Task: estimate the PBEsol result for MnNiF$_4$ (P4/nbm).
Answer: volume 11.0 Å³ per atom

Q: What does MACE-MPA-0 (machine-learned potential) give for Mg$_2$Cd$_3$HgTe$_6$ (Cm) (+2% biaxial strain parallel to (100))?
A: The volume is 36.6 Å³ per atom.